According to HSE06 ΔSCF, an O atom (bonded to 4 Hf at 2.08 to 2.27 Å; 2.6 Å from the defect's centre; 2.5 Å into the monoclinic HfO2 from the interface) at an O vacancy (charge +2; 3.4 Å into the monoclinic HfO2 from the interface) in a stack of m-HfO2(001)/a-SiO2 heterostructure (remark: atoms' shifts narrowly missed their lab check; one small model of the interface; atoms move off their sites; the defect has rebonded away from its first site) has an O 1s core-level shift (CLS) referenced to the same atom in the defect-free cell of 0.56 eV.
At the LDA level, Y/Mo co-substituted Pca2₁ Hf0.5Zr0.5O2 (Y on 12.5% of cation sites, Mo on 6.25% of cation sites) (all stresses relaxed to zero, one SQS model Hf13Zr13Y4Mo2O64, homogeneous (not domain-wall) switching with polar and spacer layers swapped) (remark: not checked against measurements) shows a polarisation switching barrier of 27.1 meV per formula unit, an E_reversed − E_initial (dopants fixed in place) of 6.7 meV per formula unit and a ferroelectric polarization Ps along c, half of the total reversal 2P_s of 52.0 μC/cm2.
According to HSE06 on r2SCAN geometries, a Zn atom (bonded to 5 O; to 4 O without the defect; 3.34 Å from the defect) at an O vacancy with one H 3.6 Å away (charge -1; as H on metal; the missing O was bonded to 2 Ga and 1 Zn; the metals nearest to the vacant site are Ga at 1.5 Å, Ga at 1.6 Å, Zn at 2.1 Å, Ga at 3.2 Å and Ga at 3.2 Å) in amorphous gallium zinc oxide with an atomic Ga:Zn ratio of 2:1 (remark: such values missed their lab check; a learned potential made the glass; metals trap two of the electrons; includes a lasting rearrangement of the glass; the sign means little, as η is near 1) has a ⁶⁷Zn quadrupole coupling constant (C_Q) of -16.3 MHz.
At the r²SCAN level, an In atom (neighbours O at 2.12, 2.12, 2.16, 2.19, 2.33 and 2.46 Å; nearest metal Zn at 3.23 Å; 3.67 Å from the defect) at interstitial H (charge +1; as a hydroxyl; nearest metals Ga at 2.3 Å, In at 2.5 Å, Ga at 2.8 Å, In at 2.9 Å and Zn at 3.0 Å) in amorphous In-Ga-Zn oxide (In:Ga:Zn = 5:1:3) (remark: not checked against measurements; a learned potential made the glass; includes a lasting rearrangement of the glass; without the cell's charged background, about 0.2 eV higher per unit of positive charge; with the core hole its sign may differ) shows an initial-state contribution to the In 1s binding energy shift from the average over In atoms in the defect-free film of -0.18 eV and an initial-state In 1s core-level binding energy shift relative to the same atom in the defect-free structure of -0.61 eV.